{"formula": "near-interface As dangling bond backed by Al, Ga and In (one each) in an Al₂O₃ on As-terminated In₀.₅Ga₀.₅As(001) stack", "case": "1.1 Å into the In0.5Ga0.5As from interface 1, the upper As-terminated (001) face of In0.5Ga0.5As against Al2O3, total charge 0, reaction: among the atoms of As-H + HF, a step that breaks As-H, Al-O and F-H and forms As-As, O-Al, O-Al, Al-O, Al-O and H-H", "xc": "DFT (r2SCAN)", "remark": "one path at one site in one model; an end point may not be fully relaxed; may include a change elsewhere in the stack; not checked against measurements", "energy of the initial state relative to the neutral passivated site alone and HF in the gas [eV]": 0.19, "energy of the final state relative to the neutral passivated site alone and HF in the gas [eV]": -1.32}
{"formula": "interfacial Si dangling bond with two Si and one Ge neighbours at SiO2 on Si0.5Ge0.5(001) coherently strained to Si", "case": "0.8 Å into the Si0.5Ge0.5 from interface 2, total charge 0, reaction: Si-H + HF → Si-F + H2", "xc": "DFT (r2SCAN)", "remark": "one path at one site in one model; the reactants have a lower arrangement; not checked against measurements", "energy of the initial state relative to the neutral passivated site alone and HF in the gas [eV]": -0.03}
{"formula": "dangling bond on a Ge atom back-bonded to two Ge and one Si, near the interface between SiO2 and unstrained Si0.25Ge0.75(001)", "case": "0.5 Å into the Si0.25Ge0.75 from interface 2, total charge 0, reaction: Ge-H + HF → Ge-F + H2", "xc": "hybrid DFT (HSE06)", "remark": "one path at one site in one model; not checked against measurements", "energy of the initial state relative to the neutral passivated site alone and HF in the gas [eV]": -0.01, "energy of the transition state relative to the neutral passivated site alone and HF in the gas [eV]": 1.70, "reaction energy from separated reactants to separated products [eV]": -0.11}